According to r2SCAN, Hf$_6$PtSn$_2$ [#189] has a density of states at the Fermi energy of 0.59 per eV per atom. According to r2SCAN, BaSrCa$_2$Pt [#123] has a density of states at the Fermi energy of 0.63 per eV per atom. At the r2SCAN level, CoSn$_2$ [#225] shows a density of states at the Fermi energy of 0.56 per eV per atom. At the r2SCAN level, Sc4Sb3 [I-43d] shows a density of states at the Fermi energy of 0.34 per eV per atom. According to r2SCAN+rVV10, Ba$_6$AsTe$_2$Br$_3$ [#12] has a density of states at the Fermi energy of 0.36 per eV per atom. According to r2SCAN, LaRh2GaSn [P4/nmm] has a density of states at the Fermi energy of 0.78 per eV per atom. According to r2SCAN, IrPd$_{12}$Pt$_3$ [#123] has a density of states at the Fermi energy of 1.52 per eV per atom. According to r2SCAN, Cu$_2$Ag$_2$Au$_7$ [#44] has a density of states at the Fermi energy of 0.26 per eV per atom. According to r2SCAN, Co$_3$As [#63] has a density of states at the Fermi energy of 0.52 per eV per atom. At the r2SCAN level, Pd$_{12}$Au$_3$Ge [#123] shows a density of states at the Fermi energy of 0.96 per eV per atom. At the r2SCAN level, ScCoGa$_5$ [#123] shows a density of states at the Fermi energy of 0.29 per eV per atom. At the r2SCAN level, ErNi5Si3 [Pnma] shows a density of states at the Fermi energy of 0.43 per eV per atom. At the r2SCAN level, Ca$_3$NTe [#221] shows a density of states at the Fermi energy of 0.31 per eV per atom. At the r2SCAN level, Pt2Zn3 [Fdd2] shows a density of states at the Fermi energy of 0.28 per eV per atom. At the r2SCAN level, SrPtGa$_2$ [#63] shows a density of states at the Fermi energy of 0.43 per eV per atom. According to r2SCAN, LaMnNiSi2 [I-4m2] has a density of states at the Fermi energy of 0.37 per eV per atom.